{"formula": "ThCd2", "sg": "No. 191", "case": "(11-20) surface plane, film thickness 12.6 Å", "xc": "r2SCAN", "remark": "doubtful", "density of states within about 0.2 eV of the Fermi energy [states/eV per atom]": 0.963}
{"formula": "PtNiGe2", "sg": "P21/m", "xc": "PBEsol", "density of states within about 0.2 eV of the Fermi energy [states/eV per atom]": 0.358}
{"formula": "SrSi2", "case": "(001) film, about 8 Å thick, with Ge for the outermost Si", "xc": "AM05", "density of states within about 0.2 eV of the Fermi energy [states/eV per atom]": 0.614}
{"formula": "W2MoGeSi5", "sg": "No. 8", "case": "(010) surface plane, film thickness 6.9 Å", "xc": "PBE", "density of states within about 0.2 eV of the Fermi energy [states/eV per atom]": 0.725}
{"formula": "Pb", "case": "thin film exposing the (001) face, approx. thickness 7 Å, Ge instead of the outermost Pb", "xc": "r2SCAN", "remark": "doubtful", "density of states within about 0.2 eV of the Fermi energy [states/eV per atom]": 0.403}
{"formula": "Ta2SSe3", "sg": "No. 6", "case": "2D sheet, 2-layer stack", "xc": "LDA", "density of states within about 0.2 eV of the Fermi energy [states/eV per atom]": 0.729}
{"formula": "SbNbSe4", "sg": "No. 10", "xc": "PBE+D3(BJ)", "density of states within about 0.2 eV of the Fermi energy [states/eV per atom]": 0.218}
{"formula": "B2 CoAl", "sg": "No. 221", "case": "(110) surface plane, film thickness 10.0 Å", "xc": "PW91", "density of states within about 0.2 eV of the Fermi energy [states/eV per atom]": 0.588}
{"formula": "NiFe", "case": "(101) film, about 10 Å thick ({111} on the underlying cubic axes)", "xc": "PBEsol", "density of states within about 0.2 eV of the Fermi energy [states/eV per atom]": 0.887, "spin polarisation in the vicinity of the Fermi level [%]": -55.14, "maximum spin magnetic moment on a single atom [μB]": 2.733}
{"formula": "WMoSi4", "sg": "No. 12", "case": "(100) surface plane, film thickness 3.9 Å", "xc": "optB88-vdW", "density of states within about 0.2 eV of the Fermi energy [states/eV per atom]": 1.138}
{"formula": "HfNbSe4", "sg": "No. 10", "case": "2D sheet, 3-layer stack", "xc": "PBE+D3(BJ)", "density of states within about 0.2 eV of the Fermi energy [states/eV per atom]": 0.428}
{"formula": "Nb2C", "case": "thin film exposing the (10-10) face, approx. thickness 8 Å, Ta instead of the outermost Nb", "xc": "WC", "density of states within about 0.2 eV of the Fermi energy [states/eV per atom]": 0.933}
{"formula": "Zr2GaBi", "sg": "No. 38", "case": "(010) surface plane, film thickness 5.9 Å", "xc": "PBE", "density of states within about 0.2 eV of the Fermi energy [states/eV per atom]": 1.095}
{"formula": "PtPdSi2", "sg": "No. 26", "case": "(010) surface plane, film thickness 12.1 Å", "xc": "PBE", "density of states within about 0.2 eV of the Fermi energy [states/eV per atom]": 0.480}
{"formula": "NbGeCSi", "sg": "No. 156", "xc": "r2SCAN", "density of states within about 0.2 eV of the Fermi energy [states/eV per atom]": 0.328, "mean magnitude of the group velocity on the Fermi surface [10⁵ m/s]": 6.155}
{"formula": "NbC", "sg": "No. 216", "case": "(110) surface plane, film thickness 5.1 Å", "xc": "PBE", "density of states within about 0.2 eV of the Fermi energy [states/eV per atom]": 0.577}